Relaxed structures from a DFT study of O on As's site next to Sn on Ga's site in GaAs (F-43m)

They can include metastable forms and reference structures, such as a clean host or a free molecule. Learned potentials proposed many of the starting structures, and made any amorphous part.

A periodic cell (As127Ga127OSn, charge +2), relaxed in HSE06:
256
Lattice="-11.367 11.367 11.367 11.367 -11.367 11.367 11.367 11.367 -11.367" pbc="T T T"
Ga 11.336 8.498 -8.498
Ga 8.54 11.338 -8.537
As 7.104 7.102 -7.102
As 12.795 7.101 -7.101
As 9.953 9.95 -7.096
As 7.129 12.792 -7.126
Ga 5.685 5.677 -5.677
Ga 11.361 5.679 -5.679
Ga 17.034 5.695 -5.694
Ga 8.519 8.519 -5.676
Ga 14.205 8.524 -5.668
Ga 5.698 11.362 -5.693
As 7.11 4.261 -4.261
As 12.788 4.263 -4.263
As 18.453 4.271 -4.271
As 4.262 7.096 -4.258
As 9.945 7.103 -4.26
As 15.626 7.104 -4.257
As 7.105 9.942 -4.26
As 4.274 12.785 -4.272
Ga 17.024 2.853 -2.853
Ga 5.695 2.845 -2.845
Ga 11.367 2.842 -2.842
Ga 2.844 5.697 -2.818
Ga 8.525 5.681 -2.835
Ga 14.201 5.686 -2.84
Ga 5.683 8.519 -2.836
Ga 11.363 8.524 -2.836
Ga 2.849 11.369 -2.843
Ga 8.525 11.361 -2.837
Ga 5.688 14.204 -2.846
Ga 2.848 17.038 -2.847
As 7.106 1.418 -1.418
As 12.789 1.423 -1.423
As 18.443 1.426 -1.426
As 4.188 4.17 -1.432
As 9.95 4.263 -1.419
As 15.622 4.267 -1.416
As 1.421 7.119 -1.423
As 7.073 7.068 -1.416
As 12.786 7.105 -1.418
As 4.267 9.947 -1.421
As 9.934 9.932 -1.416
As 7.106 12.785 -1.423
As 4.266 15.623 -1.424
As 1.427 18.462 -1.42
O 1.763 1.146 -1.146
Sn 0.243 0.087 -0.086
Ga 2.775 2.594 -0.11
Ga 5.729 -0.023 0.023
Ga 11.369 0.003 -0.003
Ga 17.027 -0.002 0.002
Ga 8.532 2.839 -0.003
Ga 14.202 2.848 0.007
Ga 19.844 2.86 -0.031
Ga 5.636 5.631 0.002
Ga 0.028 5.7 0.005
Ga 11.368 5.684 0.004
Ga 17.039 5.69 0.001
Ga 2.846 8.536 0.003
Ga 8.507 8.503 0.001
Ga -0.002 11.371 0.009
Ga 5.688 11.366 0.001
Ga 11.364 11.358 -0.004
Ga 2.841 14.204 -0.006
Ga 0.005 17.034 -0.004
Ga 2.905 19.826 -0.01
As 1.43 4.163 1.324
As 7.134 -1.435 1.436
As 12.791 -1.417 1.417
As 18.469 -1.414 1.414
As 4.272 1.381 1.414
As 9.952 1.424 1.42
As 15.624 1.424 1.425
As -1.401 1.505 1.413
As 7.102 4.256 1.414
As 12.792 4.277 1.435
As -1.414 7.099 1.42
As 4.256 7.093 1.41
As 9.946 7.103 1.424
As 1.42 9.947 1.423
As 7.103 9.939 1.421
As 12.787 9.944 1.42
As -1.433 12.783 1.435
As 4.26 12.784 1.416
As 9.947 12.783 1.415
As 1.42 15.621 1.42
As 4.291 18.438 1.439
As -1.414 18.463 1.417
As 1.545 -1.499 1.499
Ga 5.698 -2.845 2.845
Ga 11.364 -2.831 2.831
Ga 17.049 -2.848 2.849
Ga 8.539 0.008 2.847
Ga 14.205 -0.002 2.846
Ga 11.371 2.844 2.841
Ga 17.047 2.842 2.841
Ga 5.681 2.85 2.834
Ga 2.849 5.632 2.79
Ga -2.837 5.69 2.845
Ga 8.525 5.683 2.839
Ga 0.005 8.523 2.843
Ga 5.683 8.517 2.838
Ga 11.372 8.524 2.844
Ga 2.841 11.368 2.842
Ga 8.53 11.363 2.836
Ga -0.004 14.203 2.843
Ga 5.674 14.212 2.828
Ga -2.848 17.043 2.849
Ga 2.838 17.035 2.843
Ga 2.904 0.01 2.908
Ga 0.034 2.886 2.876
Ga 14.21 5.704 2.863
Ga -2.859 11.366 2.864
As 12.797 -4.247 4.247
As 1.427 7.067 4.226
As 7.09 12.779 4.245
As 7.109 -4.265 4.265
As 4.291 -1.439 4.296
As 9.953 -1.415 4.263
As 15.634 -1.421 4.263
As 1.427 1.42 4.272
As 7.099 1.422 4.254
As 12.79 1.423 4.263
As -1.42 4.273 4.274
As 4.26 4.256 4.256
As 9.946 4.263 4.258
As 15.632 4.266 4.266
As -4.262 7.107 4.265
As 7.105 7.102 4.26
As 12.794 7.141 4.3
As -1.421 9.943 4.264
As 4.261 9.938 4.255
As 9.953 9.947 4.268
As -4.294 12.783 4.299
As 1.419 12.785 4.262
As -1.422 15.627 4.264
As 4.259 15.624 4.263
Ga 11.34 -5.638 5.639
Ga 8.48 14.242 5.634
Ga 8.519 -2.824 5.674
Ga 14.211 -2.84 5.69
Ga 0.005 0.005 5.7
Ga 5.698 0.01 5.7
Ga 11.371 0.005 5.685
Ga -2.837 2.841 5.689
Ga 2.848 2.847 5.695
Ga 8.524 2.845 5.679
Ga 14.214 2.839 5.682
Ga -5.682 5.687 5.683
Ga 0.008 5.692 5.69
Ga 5.685 5.684 5.68
Ga 11.375 5.677 5.675
Ga -2.842 8.529 5.684
Ga 2.843 8.504 5.663
Ga 8.53 8.522 5.677
Ga -5.731 11.365 5.736
Ga 0.002 11.363 5.683
Ga 5.672 11.366 5.677
Ga -2.842 14.202 5.686
Ga 2.834 14.207 5.681
As 12.814 -7.057 7.057
As 9.942 -4.242 7.097
As 1.42 -1.42 7.113
As 7.11 -1.416 7.113
As 12.792 -1.416 7.104
As -1.421 1.421 7.111
As 4.266 1.425 7.111
As 9.944 1.422 7.1
As -4.262 4.265 7.103
As 1.423 4.265 7.109
As 7.105 4.264 7.102
As 12.79 4.259 7.102
As -7.107 7.111 7.111
As -1.421 7.11 7.105
As 4.265 7.101 7.101
As 9.947 7.093 7.094
As 1.425 9.932 7.09
As 7.101 9.941 7.095
As -4.265 9.953 7.111
As -1.417 12.786 7.104
As 4.255 12.784 7.1
As 9.909 12.771 7.053
As -7.179 12.799 7.197
Ga 11.077 -8.224 8.224
Ga 8.48 -5.633 8.492
Ga 5.674 -2.828 8.522
Ga 11.365 -2.825 8.523
Ga 2.841 0.006 8.53
Ga 8.529 0.007 8.53
Ga 0.001 2.846 8.529
Ga 5.688 2.846 8.53
Ga 11.368 2.838 8.521
Ga -2.843 5.688 8.522
Ga 2.847 5.685 8.528
Ga 8.53 5.678 8.526
Ga -5.686 8.533 8.517
Ga 0.004 8.526 8.523
Ga 5.68 8.526 8.525
Ga 11.401 8.491 8.481
Ga -2.835 11.37 8.528
Ga 2.835 11.36 8.52
Ga 8.477 11.398 8.507
Ga -8.592 11.477 8.773
As 4.26 -1.416 9.95
As 1.419 1.423 9.949
As 7.106 1.423 9.949
As 12.786 1.418 9.944
As -1.423 4.267 9.945
As 4.274 4.272 9.949
As 9.946 4.256 9.946
As -4.268 7.113 9.945
As 1.423 7.104 9.944
As 7.129 7.126 9.942
As -1.415 9.948 9.943
As 4.257 9.942 9.943
As 9.966 9.954 9.862
As 9.909 -7.052 9.963
As 7.09 -4.245 9.955
As 9.947 -1.415 9.951
As -7.095 9.953 9.986
Ga 2.841 -2.841 11.366
Ga 8.53 -2.836 11.371
Ga 5.688 0 11.368
Ga -2.838 2.837 11.36
Ga 2.849 2.843 11.365
Ga 8.525 2.838 11.373
Ga -5.669 5.667 11.357
Ga 0.004 5.683 11.362
Ga 5.698 5.693 11.372
Ga -2.828 8.521 11.359
Ga 2.839 8.521 11.369
Ga 8.54 8.537 11.396
As 7.101 -7.095 12.793
As 4.26 -4.255 12.796
As 7.103 -1.421 12.795
As 4.267 1.421 12.787
As -4.256 4.254 12.783
As 1.426 4.263 12.783
As 7.105 4.26 12.792
As -1.414 7.104 12.782
As 4.267 7.104 12.789
Ga 5.683 -2.838 14.217
Ga 2.846 -0.003 14.198
Ga -0.002 2.844 14.192
Ga 5.683 2.836 14.215
Ga -2.848 5.693 14.191
Ga 2.844 5.677 14.207
As 4.256 -1.41 15.641
As 1.421 1.423 15.615
As -1.425 4.27 15.609
As 4.262 4.258 15.638
Ga 0.028 -0.005 17.034
Ga 2.844 2.818 17.037
Ga 2.849 -2.79 17.102
As 1.431 -1.324 18.571

A periodic cell (As127Ga127OSn), relaxed in HSE06:
256
Lattice="-11.367 11.367 11.367 11.367 -11.367 11.367 11.367 11.367 -11.367" pbc="T T T"
As 12.759 9.879 -9.879
As 9.879 12.759 -9.879
Ga 11.334 8.481 -8.481
Ga 8.481 11.334 -8.481
As 7.108 7.108 -7.108
As 12.791 7.082 -7.082
As 9.935 9.935 -7.08
As 7.082 12.791 -7.082
Ga 5.692 5.691 -5.692
Ga 11.371 5.667 -5.667
Ga 8.519 8.519 -5.666
Ga 5.667 11.371 -5.667
As 7.134 4.281 -4.281
As 12.793 4.251 -4.251
As 4.281 7.134 -4.281
As 9.954 7.103 -4.256
As 7.103 9.954 -4.256
As 4.251 12.793 -4.251
Ga 5.719 2.871 -2.871
Ga 2.871 5.719 -2.871
Ga 11.369 2.834 -2.834
Ga 17.058 2.832 -2.832
Ga 8.538 5.689 -2.835
Ga 14.214 5.681 -2.839
Ga 5.689 8.538 -2.835
Ga 11.373 8.527 -2.839
Ga 2.834 11.369 -2.834
Ga 8.527 11.373 -2.839
Ga 5.682 14.214 -2.839
Ga 2.832 17.058 -2.832
O 1.933 1.933 -1.933
As 4.29 4.29 -1.471
As 7.098 1.426 -1.426
As 12.792 1.416 -1.416
As 18.484 1.415 -1.415
As 9.95 4.26 -1.415
As 15.635 4.261 -1.418
As 1.426 7.098 -1.426
As 7.106 7.106 -1.421
As 12.791 7.104 -1.419
As 4.26 9.95 -1.415
As 9.946 9.946 -1.421
As 1.416 12.792 -1.416
As 7.104 12.791 -1.419
As 4.262 15.635 -1.418
As 1.415 18.484 -1.415
Ga 2.759 2.759 -0.323
Sn 0.197 0.197 -0.197
Ga 5.671 0.002 -0.002
Ga 11.366 -0.002 0.002
Ga 17.049 0.001 -0.001
Ga 8.523 2.837 -0.004
Ga 14.209 2.85 0.006
Ga 0.002 5.671 -0.002
Ga 5.686 5.685 -0.001
Ga 11.369 5.685 0.005
Ga 2.837 8.523 -0.004
Ga 8.527 8.527 0.004
Ga -0.002 11.366 0.002
Ga 5.685 11.369 0.005
Ga 11.365 11.365 0.001
Ga 2.85 14.209 0.006
Ga 0.001 17.049 -0.001
As 4.154 1.419 1.303
As 1.419 4.154 1.303
As 7.097 -1.417 1.416
As 12.788 -1.421 1.421
As 18.447 -1.432 1.432
As 9.945 1.42 1.422
As 15.63 1.425 1.422
As 7.093 4.254 1.413
As 12.792 4.277 1.436
As -1.417 7.097 1.416
As 4.254 7.093 1.413
As 9.945 7.103 1.426
As 1.421 9.945 1.421
As 7.103 9.945 1.426
As -1.421 12.788 1.421
As 4.277 12.792 1.436
As 1.426 15.63 1.422
As -1.432 18.447 1.432
Ga 5.684 -2.842 2.842
Ga 11.363 -2.84 2.84
Ga 17.033 -2.848 2.848
Ga 2.826 -0.016 2.822
Ga 8.517 0.001 2.839
Ga 14.206 0.006 2.84
Ga -0.016 2.826 2.822
Ga 5.611 2.83 2.771
Ga 11.366 2.845 2.841
Ga 17.052 2.847 2.843
Ga 2.83 5.611 2.771
Ga -2.842 5.684 2.842
Ga 8.517 5.677 2.839
Ga 0.001 8.517 2.839
Ga 5.677 8.517 2.839
Ga 11.368 8.527 2.85
Ga -2.84 11.363 2.84
Ga 2.845 11.366 2.841
Ga 8.527 11.368 2.85
Ga 0.006 14.206 2.84
Ga -2.848 17.033 2.848
Ga 2.847 17.052 2.843
Ga 14.207 5.71 2.867
Ga 5.71 14.207 2.867
As 7.062 1.425 4.22
As 4.247 4.247 4.244
As 1.425 7.062 4.22
As 7.107 -4.265 4.265
As 12.788 -4.261 4.261
As 4.263 -1.416 4.255
As 9.941 -1.422 4.263
As 15.623 -1.413 4.264
As 1.415 1.415 4.25
As 12.786 1.424 4.263
As -1.416 4.263 4.255
As 9.943 4.265 4.26
As 15.629 4.272 4.268
As -4.265 7.107 4.265
As 7.102 7.102 4.259
As 12.792 7.147 4.304
As -1.422 9.941 4.263
As 4.265 9.943 4.26
As 9.95 9.95 4.269
As -4.261 12.788 4.26
As 1.424 12.785 4.263
As 7.147 12.792 4.304
As -1.413 15.623 4.264
As 4.272 15.629 4.268
Ga 5.699 -5.692 5.691
Ga 11.368 -5.681 5.681
Ga 2.847 -2.843 5.682
Ga 8.528 -2.85 5.69
Ga 14.202 -2.829 5.678
Ga 0.001 0.001 5.685
Ga 5.683 -0.003 5.677
Ga 11.362 0.002 5.682
Ga -2.843 2.847 5.682
Ga 2.832 2.832 5.676
Ga 8.5 2.84 5.656
Ga 14.206 2.847 5.685
Ga -5.692 5.699 5.691
Ga -0.003 5.683 5.677
Ga 5.675 5.675 5.667
Ga 11.364 5.69 5.684
Ga -2.85 8.528 5.69
Ga 2.84 8.5 5.656
Ga 8.525 8.525 5.683
Ga -5.681 11.368 5.681
Ga 0.002 11.362 5.682
Ga 5.689 11.364 5.684
Ga -2.829 14.202 5.678
Ga 2.847 14.206 5.685
As 7.123 -7.12 7.119
As 12.838 -7.077 7.076
As 4.272 -4.268 7.105
As 9.954 -4.274 7.113
As 1.426 -1.422 7.104
As 7.107 -1.424 7.102
As 12.782 -1.417 7.106
As -1.422 1.425 7.104
As 4.262 1.418 7.099
As 9.931 1.425 7.089
As -4.268 4.272 7.105
As 1.418 4.261 7.099
As 7.099 4.262 7.095
As 12.785 4.268 7.105
As -7.12 7.123 7.119
As -1.424 7.107 7.102
As 4.262 7.099 7.095
As 9.951 7.112 7.104
As 1.425 9.931 7.089
As -4.274 9.954 7.113
As 7.112 9.951 7.104
As -7.076 12.838 7.076
As -1.417 12.782 7.106
As 4.268 12.785 7.105
Ga 8.596 -5.756 8.537
Ga 5.71 -2.867 8.527
Ga 11.37 -2.844 8.529
Ga 2.85 -0.007 8.525
Ga 8.526 -0.001 8.522
Ga -0.007 2.85 8.525
Ga 5.681 2.839 8.52
Ga 11.36 2.842 8.517
Ga -2.867 5.71 8.527
Ga 2.839 5.681 8.52
Ga 8.524 5.685 8.52
Ga -0.001 8.526 8.522
Ga 5.685 8.524 8.52
Ga 11.351 8.544 8.541
Ga -5.756 8.596 8.537
Ga -2.844 11.37 8.529
Ga 2.842 11.36 8.517
Ga 8.544 11.351 8.541
Ga 11.69 -8.607 8.607
Ga -8.607 11.69 8.607
As 10.064 -7.213 9.947
As 7.147 -4.305 9.942
As 4.277 -1.436 9.942
As 9.945 -1.422 9.946
As 1.416 1.416 9.942
As 7.104 1.418 9.942
As -1.436 4.277 9.942
As 4.251 4.251 9.941
As 9.945 4.263 9.941
As -4.305 7.147 9.942
As 1.419 7.104 9.942
As 7.082 7.082 9.943
As -1.422 9.945 9.946
As 4.263 9.945 9.941
As -7.213 10.064 9.948
As 9.879 9.879 9.974
Ga 8.544 -8.541 11.383
Ga 5.69 -5.684 11.37
Ga 2.845 -2.841 11.368
Ga 8.528 -2.85 11.366
Ga 5.685 -0.005 11.365
Ga -2.841 2.845 11.368
Ga 2.834 2.834 11.365
Ga 8.527 2.839 11.361
Ga -5.684 5.69 11.369
Ga -0.005 5.685 11.365
Ga 5.667 5.667 11.363
Ga -8.541 8.544 11.383
Ga -2.85 8.527 11.366
Ga 2.839 8.527 11.361
Ga 8.481 8.481 11.4
As 7.112 -7.104 12.783
As 4.265 -4.26 12.79
As 1.42 -1.422 12.789
As 7.103 -1.426 12.789
As -1.422 1.42 12.789
As 4.26 1.415 12.784
As -4.26 4.265 12.79
As 1.415 4.26 12.784
As 7.103 4.256 12.78
As -7.104 7.112 12.783
As -1.426 7.103 12.789
As 4.256 7.103 12.78
Ga 5.677 -2.839 14.217
Ga 2.837 0.003 14.211
Ga 0.003 2.837 14.211
Ga 5.689 2.835 14.196
Ga -2.839 5.677 14.217
Ga 2.835 5.689 14.196
As 4.254 -1.413 15.64
As 1.426 1.426 15.635
As -1.413 4.254 15.64
As 4.281 4.281 15.599
Ga 2.871 2.871 17.014
Ga 2.83 -2.771 17.122
Ga 0.002 0.002 17.063
Ga -2.771 2.83 17.122
As 1.419 -1.303 18.579
As -1.303 1.419 18.579

A periodic cell (As127Ga127OSn, charge +2), relaxed in DD-r2SCAN (8.6% exact exchange):
256
Lattice="-11.3152 11.3152 11.3152 11.3152 -11.3152 11.3152 11.3152 11.3152 -11.3152" pbc="T T T"
Ga 11.285 8.46 -8.46
Ga 8.498 11.286 -8.496
As 7.071 7.069 -7.069
As 12.737 7.069 -7.069
As 9.907 9.904 -7.063
As 7.095 12.734 -7.092
Ga 5.659 5.651 -5.651
Ga 11.308 5.654 -5.653
Ga 16.957 5.668 -5.668
Ga 5.67 11.31 -5.666
Ga 8.48 8.479 -5.649
Ga 14.14 8.485 -5.643
As 18.369 4.25 -4.25
As 4.254 12.727 -4.252
As 7.078 4.242 -4.242
As 12.729 4.244 -4.244
As 4.243 7.064 -4.238
As 9.899 7.071 -4.24
As 15.555 7.071 -4.237
As 7.072 9.897 -4.24
Ga 5.67 2.832 -2.832
Ga 11.315 2.829 -2.829
Ga 16.946 2.839 -2.839
Ga 2.831 5.671 -2.806
Ga 8.486 5.655 -2.822
Ga 14.136 5.66 -2.826
Ga 5.657 8.48 -2.823
Ga 11.311 8.485 -2.823
Ga 2.836 11.317 -2.829
Ga 8.486 11.309 -2.824
Ga 5.662 14.139 -2.832
Ga 2.834 16.961 -2.833
As 7.074 1.412 -1.411
As 12.731 1.416 -1.416
As 18.359 1.418 -1.418
As 4.172 4.154 -1.427
As 9.904 4.243 -1.412
As 15.55 4.247 -1.41
As 7.041 7.037 -1.41
As 1.414 7.086 -1.415
As 12.727 7.073 -1.411
As 4.247 9.902 -1.414
As 9.888 9.887 -1.41
As 7.073 12.727 -1.416
As 4.246 15.552 -1.417
As 1.42 18.378 -1.413
O 1.753 1.157 -1.157
Sn 0.237 0.094 -0.093
Ga 2.762 2.591 -0.113
Ga 5.7 -0.022 0.022
Ga 11.317 0.002 -0.002
Ga 16.949 -0.002 0.002
Ga 8.493 2.826 -0.002
Ga 14.136 2.834 0.007
Ga 19.751 2.849 -0.028
Ga 5.612 5.606 0.003
Ga 0.026 5.674 0.006
Ga 11.316 5.658 0.005
Ga 16.96 5.665 0.002
Ga 2.832 8.497 0.003
Ga 8.469 8.464 0.002
Ga -0.003 11.319 0.009
Ga 5.661 11.315 0.001
Ga 11.312 11.307 -0.003
Ga 2.829 14.139 -0.005
Ga 0.004 16.957 -0.004
Ga 2.89 19.737 -0.01
As 1.422 4.145 1.319
As 7.1 -1.428 1.428
As 12.732 -1.412 1.412
As 18.383 -1.408 1.408
As 4.249 1.377 1.405
As 9.906 1.417 1.414
As 15.552 1.417 1.419
As -1.401 1.501 1.412
As 7.069 4.236 1.408
As 12.733 4.257 1.429
As -1.409 7.067 1.414
As 4.236 7.06 1.404
As 9.9 7.07 1.418
As 1.413 9.902 1.417
As 7.07 9.893 1.415
As 12.728 9.898 1.414
As -1.427 12.725 1.428
As 4.241 12.726 1.411
As 9.901 12.724 1.409
As 7.078 15.55 1.41
As 1.413 15.55 1.414
As -1.408 18.378 1.411
As 4.271 18.354 1.432
As 1.536 -1.49 1.49
Ga 5.671 -2.832 2.832
Ga 11.311 -2.82 2.82
Ga 16.97 -2.836 2.836
Ga 8.499 0.007 2.834
Ga 14.14 -0.002 2.834
Ga 5.654 2.836 2.82
Ga 11.319 2.83 2.828
Ga 16.968 2.828 2.829
Ga 2.836 5.606 2.778
Ga -2.825 5.664 2.833
Ga 8.485 5.656 2.826
Ga 0.004 8.484 2.831
Ga 5.656 8.478 2.825
Ga 11.319 8.485 2.831
Ga 2.827 11.316 2.829
Ga 8.491 11.311 2.824
Ga -0.004 14.138 2.831
Ga 5.649 14.147 2.817
Ga -2.835 16.965 2.836
Ga 2.825 16.958 2.83
Ga 2.89 0.01 2.893
Ga 0.032 2.873 2.865
Ga 14.145 5.678 2.85
Ga -2.846 11.313 2.851
As 7.076 -4.245 4.246
As 12.738 -4.23 4.231
As 9.907 -1.409 4.245
As 15.562 -1.415 4.244
As 7.066 1.415 4.234
As 12.731 1.416 4.244
As 4.24 4.236 4.237
As 9.9 4.242 4.238
As 15.56 4.247 4.247
As 1.42 7.035 4.208
As -4.243 7.075 4.246
As 7.072 7.069 4.241
As -1.415 9.897 4.245
As 4.24 9.892 4.235
As 9.906 9.901 4.249
As 1.412 12.727 4.243
As 7.059 12.721 4.229
As -1.416 15.555 4.244
As 4.24 15.552 4.244
As 4.271 -1.431 4.276
As 1.42 1.413 4.253
As -1.415 4.255 4.256
As 12.735 7.108 4.28
As -4.274 12.725 4.279
Ga 11.288 -5.617 5.617
Ga 8.48 -2.812 5.649
Ga 11.323 5.65 5.649
Ga 2.829 8.465 5.637
Ga 8.444 14.177 5.612
Ga 14.146 -2.828 5.665
Ga 0.004 0.004 5.674
Ga 5.672 0.01 5.674
Ga 11.318 0.004 5.659
Ga -2.824 2.828 5.664
Ga 2.834 2.833 5.67
Ga 8.485 2.832 5.653
Ga 14.148 2.825 5.657
Ga -5.657 5.661 5.658
Ga 0.007 5.666 5.665
Ga 5.658 5.657 5.655
Ga -2.83 8.49 5.659
Ga 8.49 8.482 5.651
Ga -5.703 11.313 5.709
Ga 0.001 11.311 5.658
Ga 5.645 11.314 5.651
Ga -2.829 14.137 5.661
Ga 2.821 14.142 5.656
As 12.755 -7.032 7.032
As 9.868 12.711 7.027
As 9.897 -4.224 7.066
As 1.413 -1.414 7.08
As 7.078 -1.41 7.081
As 12.733 -1.41 7.073
As -1.415 1.414 7.079
As 4.246 1.418 7.079
As 9.898 1.415 7.068
As -4.244 4.245 7.071
As 1.416 4.246 7.077
As 7.072 4.244 7.07
As 12.731 4.239 7.07
As -7.075 7.078 7.079
As -1.415 7.077 7.073
As 4.245 7.068 7.069
As 9.9 7.06 7.061
As -4.246 9.907 7.079
As 1.418 9.886 7.058
As 7.066 9.895 7.061
As -1.411 12.727 7.072
As 4.235 12.725 7.068
As -7.144 12.742 7.161
Ga 11.043 -8.205 8.205
Ga 11.347 8.451 8.442
Ga 8.444 -5.612 8.454
Ga 5.649 -2.817 8.483
Ga 11.313 -2.812 8.486
Ga 2.829 0.005 8.491
Ga 8.49 0.006 8.491
Ga 0 2.832 8.491
Ga 5.662 2.833 8.491
Ga 11.315 2.825 8.483
Ga -2.831 5.663 8.484
Ga 2.833 5.658 8.49
Ga 8.491 5.651 8.488
Ga -5.661 8.495 8.479
Ga 0.004 8.487 8.485
Ga 5.652 8.486 8.487
Ga -2.823 11.317 8.49
Ga 2.821 11.308 8.481
Ga 8.436 11.343 8.466
Ga -8.553 11.429 8.725
As 9.914 9.904 9.815
As 9.868 -7.027 9.919
As 7.059 -4.229 9.91
As 4.241 -1.411 9.905
As 9.901 -1.409 9.906
As 1.412 1.416 9.904
As 7.073 1.416 9.904
As 12.728 1.412 9.9
As -1.417 4.247 9.9
As 9.9 4.237 9.901
As 4.254 4.252 9.904
As -4.249 7.081 9.9
As 1.416 7.071 9.899
As 7.095 7.092 9.896
As -7.066 9.911 9.938
As -1.409 9.902 9.899
As 4.237 9.896 9.899
Ga 2.827 -2.829 11.315
Ga 8.491 -2.824 11.319
Ga 5.661 -0.001 11.316
Ga -2.825 2.824 11.309
Ga 2.836 2.83 11.314
Ga 8.486 2.824 11.321
Ga -5.643 5.641 11.306
Ga 0.003 5.656 11.311
Ga 5.67 5.666 11.321
Ga -2.817 8.482 11.308
Ga 2.825 8.482 11.318
Ga 8.498 8.496 11.345
As 7.066 -7.061 12.736
As 4.24 -4.235 12.738
As 7.07 -1.415 12.737
As 4.247 1.414 12.729
As 1.418 4.243 12.725
As 7.072 4.24 12.734
As -1.408 7.071 12.725
As 4.246 7.071 12.731
Ga 2.832 -0.003 14.134
Ga -0.002 2.83 14.128
Ga -2.835 5.666 14.128
Ga 2.831 5.651 14.143
Ga 5.656 -2.825 14.153
Ga 5.657 2.823 14.15
As 1.414 1.416 15.544
As -1.418 4.25 15.539
As 4.236 -1.404 15.57
As 4.243 4.238 15.566
Ga 2.836 -2.778 17.024
Ga 0.026 -0.006 16.957
Ga 2.831 2.806 16.959
As 1.422 -1.319 18.486
